Simulation summary

formula & space group & system & functional & high-frequency dielectric constant used as input to AMSET \\
\hline
MgHgSeS & P3m1, #156 & - & perturbation theory (r2SCAN) & 6.2 \\
ScInS3 & I41/amd, #141 & temperature: 600, bands: hse06, carriers: electrons, doping: 19 & perturbation theory (r2SCAN) & 6.3 \\
Hf2ZrN4 & Cmcm, #63 & - & perturbation theory (r2SCAN) & 10.7 \\
CdInSbTe & Pmn21, #31 & temperature: 600, bands: hse06, carriers: electrons, doping: 19 & perturbation theory (r2SCAN) & 10.6 \\
RhTe6Br3 & R-3c, #167 & - & perturbation theory (r2SCAN) & 10.0 \\
Ce3Pt3Sb4 & I-43d, #220 & - & perturbation theory (r2SCAN) & 38.9 \\
Pb2Bi2Te4Se & P-3m1, #164 & - & perturbation theory (r2SCAN) & 21.9 \\
Sc4C3 & I-43d & temperature: 900, bands: hse06, carriers: electrons, doping: 19 & perturbation theory (r2SCAN) & 16.5 \\
K2BeSnTe4 & I-42m, #121 & - & perturbation theory (r2SCAN) & 6.6 \\
Ag2ZnSnS4 & I-42m & - & perturbation theory (r2SCAN) & 6.9 \\
chalcopyrite copper aluminium diselenide & - & - & perturbation theory (r2SCAN) & 7.0 \\
Ag7Te2Br3 & Cmc21, #36 & - & perturbation theory (r2SCAN) & 7.4 \\
Cd4ZnSe5 & R3m, #160 & - & perturbation theory (r2SCAN) & 6.6 \\
Mg2TaN3 & Cmc21, #36 & - & perturbation theory (r2SCAN) & 4.9 \\
K3Cd2SbO6 & C2/m, #12 & temperature: 300, bands: hse06, carriers: electrons, doping: 19 & perturbation theory (r2SCAN) & 3.6 \\